compound, system, functional, migration energy ΔEm [eV]
zinc-blende GaAs, "vacancy-assisted diffusion of substitutional zirconium on gallium sites, path: the lowest for long-range travel, charge -2", HSE06 hybrid DFT, 2.06